When anosovite-type Ta3N5 (under +2.25% shear between [001] and [010]) is calculated with r2SCAN meta-GGA, the calculated smallest direct gap is 1.815 eV.

When Ti2Nb4Mo8AlAg [C2/m] (-0.8% uniaxial strain along [100]) is calculated with HSE06 hybrid DFT, the density of states within about 0.4 eV of the Fermi level is 0.741 states/eV per atom, the energy relative to the unstrained cell is 0.710 meV/atom and the uniaxial stress, positive in tension is -1.794 GPa.